Computed values

[harmonic transition-state theory on rev-vdW-DF2] MoO2I(ads) → MoOI(ads) + O(ads) on the Mo(111) surface (remark: this method missed its lab check on barriers): base-10 logarithm of the per-site reverse rate constant in s⁻¹ at 300 °C and unit coverages = 7.6
[harmonic transition-state theory on r2SCAN+rVV10//rev-vdW-DF2] the reaction Ru(Me-amd)2(CO)2* → Ru(Me-amd)(CO)2* + Me-amd* on Ru(10-15) precovered with 17.7 Si per nm², 1.69 nm² cell, Me-amd: N,N'-dimethylacetamidinate (remark: the same calculation in rev-vdW-DF2 missed its lab check on clean surfaces' barriers; the surface itself rearranges; the layer rearranges into a lower form than its reference; the layer is metastable; DFT didn't follow the whole path): base-10 logarithm of the per-site reverse rate constant in s⁻¹ at 300 °C and unit coverages = -19.4
[harmonic transition-state theory on r2SCAN+rVV10//rev-vdW-DF2] loss of one O atom from adsorbed N2O to the Ir(111) surface, leaving N2* and O*, at a CO precoverage of 7.8 per nm², surface cell area 1.03 nm² (remark: the same calculation in rev-vdW-DF2 missed its lab check on clean surfaces' barriers): base-10 logarithm of the per-site reverse rate constant in s⁻¹ at 300 °C and unit coverages = -6.6, log10 of the reactive sticking coefficient at 300 °C, neglecting site blocking by the layer = -0.5
[harmonic transition-state theory on rev-vdW-DF2] Si2H6(ads) → SiH3SiH2(ads) + H(ads) on Rh(111) with 1.3 nm⁻² of preadsorbed hexafluoroacetylacetonate, 1.57 nm² cell, hfac: hexafluoroacetylacetonate (remark: this method missed its lab check on clean surfaces' barriers; no saddle was found on the path; further bonds break past the saddle): base-10 logarithm of the per-site reverse rate constant in s⁻¹ at 300 °C and unit coverages = -13.1, log10 of the reactive sticking coefficient at 300 °C, neglecting site blocking by the layer = -0.7